Simulation summary

We ran a dielectric-dependent hybrid+SOC on the β-(InxGa1−x)2O3 (x = 0.125)/β-Al0.25In0.25Ga1.5O3 heterojunction on a (−201) β-Ga2O3 substrate and found that its ΔEc (β-Al0.25In0.25Ga1.5O3 relative to β-In0.25Ga1.75O3) is 0.155 eV, its computed Eg(β-In0.25Ga1.75O3) is 4.871 eV and its computed Eg(β-Al0.25In0.25Ga1.5O3) is 5.051 eV.

We ran r2SCAN meta-GGA on an Y3Zn gate electrode on a-ZrO2 (remark: a learned potential made the glass; this method failed a lab check: effective work function on HfO₂) and found that its effective work function (EWF) is 3.622 eV.

When CuSe2 on diamond(110) is calculated with r2SCAN with HSE06 band edges (remark: this method failed its lab check), the Ec − EF at the interface is 3.32 eV and the EF − Ev at the interface is 1.98 eV.

We ran r2SCAN meta-GGA on interstitial F at the NiSi0.5Ge0.5(010)/Si0.5Ge0.5(001) interface (1.62×10¹⁴ cm⁻²) (remark: another sort of site lies lower; a nearly equal site gives another shift; the Fermi level reaches a band edge; a lone dopant may differ; an idealized interface; this method failed its lab check) and found that its change in electron barrier height upon doping is 0.05 eV.

We ran r2SCAN+rVV10 on the trigonal BaZnO2 (01-12)/cubic RbI (100) interface and found that its separation work is 0.45 J m-2, its closest atomic contact across the interface is 2.67 Å and its interface dipole is -0.10 eV.

We ran r2SCAN+rVV10 with HSE06 band edges on monolayer GaS stacked on monolayer ZrSe2 and found that its ΔEc (GaS relative to ZrSe2) is 1.377 eV.

Measurements on Co on SiC find a Schottky barrier for electrons of 1.4 eV (300 K, n-type, highest reported value). When a fcc Co (110)/SiC (110) (F-43m) stack is calculated with r2SCAN+rVV10 with HSE06 band edges (remark: this method failed a lab check: a barrier's change between two metals on one substrate), the Ec − EF at the interface is 0.74 eV and the EF − Ev at the interface is 1.48 eV.

We ran HSE06+SOC on Al0.375Ga0.625N/In0.125Ga0.875N on GaN(0001) and found that its ΔEc (In0.125Ga0.875N relative to Al0.375Ga0.625N) is -0.771 eV, its computed Eg(Al0.375Ga0.625N) is 3.881 eV and its computed Eg(In0.125Ga0.875N) is 2.746 eV.